Computed values

Within SevenNet-l3i5 (machine-learned potential), Zn4Si3GeAs8 [C2] is found to have a bulk modulus K of 59 GPa.
Within SevenNet-0 (machine-learned potential), TiAg₅ [P4/mmm, #123] is found to have a bulk modulus K of 96 GPa.
Within hybrid DFT (HSE06), ZrTi₂AgN [P4/mmm, #123] is found to have a bulk modulus K of 174 GPa.
Ta₄Pt₄AlIn₃ [P4̄3m, #215] was studied in DFT (PBEsol), where its bulk modulus K equals 180 GPa.
Within DFT (PBEsol), Ba₃In₂Sn₃ [Cmcm, #63] is found to have a bulk modulus K of 34 GPa.
Ba₂AgAuPb₁₂ [I4/mmm, #139] was studied in PET-OMAD-S (machine-learned potential), where its bulk modulus K equals 35 GPa.
Within DFT (PBEsol), YSc2GaC [P4/mmm] is found to have a bulk modulus K of 99 GPa.
Sr₂ZrMnO₆ [Fm3̄m, #225] was studied in DFT (PBEsol) (remark: not the ground state), where its bulk modulus K equals 180 GPa.
Cs₂TaCl₆ [P3̄m1, #164] was studied in PET-OMat-S (machine-learned potential), where its bulk modulus K equals 9 GPa.
HfZr₃Mo₂Ge₄ [Amm2, #38] was studied in PET-OMat-S (machine-learned potential), where its bulk modulus K equals 149 GPa.
Cs₂CuAuCl₆ [I4/mmm, #139] was studied in DFT (PBEsol), where its bulk modulus K equals 17 GPa.
Within PET-OMat-S+D3(BJ) (machine-learned potential), Sr₂Y₂Cu₂SeSTe₄ [Amm2, #38] is found to have a bulk modulus K of 52 GPa.
Within DFT (PBEsol), Ba3Au3Ag2 [Cmcm] is found to have a bulk modulus K of 42 GPa.
TaW₂Mo [Imm2, #44] was studied in EAM (force field), where its bulk modulus K equals 260 GPa.
Within PET-OMat-S (machine-learned potential), Sn₂Ge₂Si₉C [Cm, #8] is found to have a bulk modulus K of 76 GPa.
FeCo3Pt2Ni6 [Immm] was studied in PET-OMat-S (machine-learned potential), where its bulk modulus K equals 182 GPa.